Simulation summary

Compound, Symmetry, System, Theory, Result
monoclinic SrAgGe2, #11, -, r2SCAN, atomic volume 23.1 Å3/atom
rhombohedral Sc4Co3Pt, #166, -, r2SCAN, imaginary part of the interband dielectric function at 3 eV 16; imaginary part of the interband dielectric function at 5 eV 9.8
monoclinic La4Sn5Ge2, #10, -, r2SCAN, small-sphere absorption in water over the 400–700 nm range 16 μm²/μm³; small-sphere absorption in water over the 700–1350 nm range 5.5 μm²/μm³
cubic NbNiIn, #216, -, r2SCAN, electron effective mass m* 0.43 m_0
SrPdSb2, Cmcm, -, r2SCAN+rVV10, 11 component of the elastic stiffness tensor in Voigt notation 76.1 GPa; 12 component of the elastic stiffness tensor in Voigt notation 53.9 GPa; 13 component of the elastic stiffness tensor in Voigt notation 41.2 GPa; 22 component of the elastic stiffness tensor in Voigt notation 108 GPa; 23 component of the elastic stiffness tensor in Voigt notation 60.1 GPa; 33 component of the elastic stiffness tensor in Voigt notation 109 GPa
tetragonal Sc5Zr4Ag, #123, -, r2SCAN, width of the photon-energy range with hyperbolic dispersion 0.00 eV; mean imaginary part of the interband dielectric function from 800 to 2500 nm 44
monoclinic Ba3Pd2Au4, #12, -, r2SCAN, imaginary part of the interband dielectric function at 3 eV 8.5; imaginary part of the interband dielectric function at 5 eV 4.7
monoclinic La8Co3Ag2, #10, -, r2SCAN, DOS at the Fermi level 0.86 per eV per atom
rhombohedral Sr4HgSn2, #166, Mössbauer hyperfine parameters of 119Sn, r2SCAN, Sn IS vs. CaSnO3 or SnO2 1.88 mm/s; Mössbauer quadrupole splitting of tin -0.06 mm/s; EFG V_zz (Sn) 0.78 ×10²¹ V/m²; quadrupole asymmetry parameter for tin 0.00
hexagonal Sc3RhAl3Ge2, #189, -, r2SCAN, imaginary part of the interband dielectric function at 3 eV 16; imaginary part of the interband dielectric function at 5 eV 10
rhombohedral Ge2Te3, #166, -, r2SCAN+rVV10, real part of the dielectric function at 633 nm 6.9; imaginary part of the relative permittivity at 633 nm 14
tetragonal Y2Ga9Sn, #123, -, r2SCAN, EFG V_zz (Sn) 7.73 ×10²¹ V/m²; quadrupole asymmetry parameter for tin 0.00
rhombohedral Tl3(B12H12)Cl, #166, -, r2SCAN, electron effective mass m* 0.95 m_0
LiAl(CN2)2, Pbcn, -, r2SCAN, B_0 105 GPa
SrMgB12, P4/mmm, -, r2SCAN, calculated bandgap 0.34 eV
monoclinic NaMnZr2F11, #12, -, r2SCAN+U, 44 component of the elastic stiffness tensor in Voigt notation 23.8 GPa; 55 component of the elastic stiffness tensor in Voigt notation 50.9 GPa; 66 component of the elastic stiffness tensor in Voigt notation 9.4 GPa; 15 component of the elastic stiffness tensor in Voigt notation 25.0 GPa; 25 component of the elastic stiffness tensor in Voigt notation -14.9 GPa; 35 component of the elastic stiffness tensor in Voigt notation -45.6 GPa
monoclinic Ca2Ti6O11N2, #8, -, r2SCAN + spin-orbit coupling, spin splitting ΔE_VB 8 meV; conduction-electron spin splitting 0.00 meV
triclinic C9H10N3O9Sm, #2, -, r2SCAN+rVV10, electron effective mass along a direction 20° from [110] 4.5 m_0; electron effective mass along a direction 20° from [10−1] 6.8 m_0; electron effective mass along a direction 16° from [1−11] 22 m_0
monoclinic Pb3SBr4, #11, -, r2SCAN+rVV10, barycentre of the filled part of the Br 4p band referenced to the valence band edge E_v -2.27 eV
orthorhombic Pd2Pt7GaSb2, #65, -, r2SCAN, ω_p 3.54 eV; root-mean-square Fermi velocity 3.26 ×10⁵ m/s; ρ_0λ product 15.3 ×10⁻¹⁶ Ω m²; lowest plasma frequency ω_p 2.47 eV; largest principal plasma frequency 4.18 eV; figure of merit ρλ along the optimal transport axis 12.1 ×10⁻¹⁶ Ω m²
tetragonal LaNiCuSn2, #129, -, r2SCAN, mean Bader atomic volume of lanthanum 22.8 Å3; mean Bader atomic volume of nickel 16.9 Å3; mean Bader atomic volume of copper 16.8 Å3; mean Bader atomic volume of tin 23.7 Å3
orthorhombic LiTlPu2O8, #65, -, HSE06, calculated minimum direct band gap 2.47 eV
tetragonal Nb2VIn, #123, -, r2SCAN, position of the reflectivity dip 570 nm; R at the reflectance dip 55 %
tetragonal Sc3Ni2Au, #123, -, r2SCAN, imaginary part of the interband dielectric function at 0.5 eV 28; imaginary part of the interband dielectric function at 0.75 eV 19; imaginary part of the interband dielectric function at 1 eV 10; imaginary part of the interband dielectric function at 1.25 eV 7.6; imaginary part of the interband dielectric function at 1.5 eV 5.5; imaginary part of the interband dielectric function at 2 eV 5.9